Calculations on Li3FePdO5 (P21/m) with r2SCAN+U yield a net moment of 0.00 μB/atom.
With DFT (PBE), we obtain for ZrCoSi2 (Cmcm) a net moment of 0.00 μB/atom.